DFT results

Q: What does PET-OMat-S (machine-learned potential) give for a neutral N vacancy (site 1 of 6) in InGa2Al3N6 in P1 (24-atom cell, from the pure elements)?
A: The formation energy E_f is 3.2 eV.

Q: What does PET-OMAD-S (machine-learned potential) give for a neutral H interstitial in YSc2N3 in P-3m1 (36-atom cell, from the pure elements)?
A: The formation energy E_f is 0.5 eV.

Task: estimate the r2SCAN meta-GGA result for the neutral Se vacancy (site 4 of 4) in a sheet of tantalum molybdenum selenide TaMo3Se8 (36-atom supercell, elemental reference states).
Answer: formation energy E_f 2.9 eV

Task: estimate the SevenNet-l3i5 (machine-learned potential) result for a neutral O vacancy (site 1 of 3) in Sn3GeO8 in Immm (24-atom cell, from the pure elements).
Answer: formation energy E_f 4.0 eV

Q: What does DFT (PBEsol) give for the neutral O vacancy in scandium indium oxide ScInO3 in R3c, no. 161 (40-atom supercell, elemental reference states)?
A: The formation energy E_f is 4.5 eV.

Q: What does PBE+D3(BJ) give for the neutral Cl vacancy in alpha-hafnium nitride chloride (24-atom supercell, elemental reference states)?
A: The formation energy E_f is 4.5 eV.

Q: What does DFT (PBEsol) give for a neutral Hg-on-Cd antisite (next to 1 S and 3 Se) in Cd2HgS2Se in P3m1, no. 156 (24-atom supercell, elemental reference states) (remark: doubtful: it includes the strain energy of another functional's geometry)?
A: The formation energy E_f is 0.8 eV.

Q: What does DFT-LDA give for the neutral Ti vacancy in strontium titanium manganese oxide Sr2TiMnO6 in I4/m, no. 87 (40-atom supercell, elemental reference states)?
A: The formation energy E_f is 12.1 eV.

Task: estimate the PET-OMat-S (machine-learned potential) result for the neutral Sc vacancy in yttrium scandium indium nitride YScInN3 in I4mm, no. 107 (30-atom supercell, elemental reference states).
Answer: formation energy E_f 8.1 eV

Q: What does DFT (PBE) give for the neutral Cu interstitial in GeSi7 in P-43m, no. 215 (32-atom cell, Si-rich growth conditions) (remark: doubtful: it includes the strain energy of another functional's geometry)?
A: The formation energy E_f is 1.6 eV.

Q: What does DFT (PBEsol) give for a neutral Zr-on-Ti antisite in zirconium titanium nitride ZrTiN2 in R-3m, no. 166 (28-atom supercell, elemental reference states)?
A: The formation energy E_f is 0.1 eV.

Q: What does r2SCAN meta-GGA give for the neutral P vacancy (site 4 of 5) in AsB6P5 in Cm, no. 8 (36-atom supercell, elemental reference states)?
A: The formation energy E_f is 5.9 eV.